DFT results

r2SCAN meta-GGA run on reduced-density amorphous InGaZnO₄ (ρ = 5.53 g cm⁻³), O atom (bonded to 2 Ga and 1 Zn; 2.65 Å from the defect) at an O vacancy (charge 0; the missing O was bonded to 2 In and 1 Ga; nearest metals Ga at 1.2 Å, In at 1.8 Å, In at 2.6 Å, Ga at 3.3 Å and Zn at 3.6 Å) (remark: such values missed their lab check; a learned potential made the glass) finished: quadrupole coupling C_Q of ¹⁷O = 5.11 MHz, field-gradient asymmetry η = 0.59